Computed values

With DFT (r2SCAN), we obtain for TaIrPd4Pb2 [I4/mmm] a density of 12.72 g/cm³, an E_hull (compound itself excluded from the hull) of 122 meV/atom, an atomization energy per atom of 4.95 eV/atom and a DOS(EF) of 0.78 per eV per atom.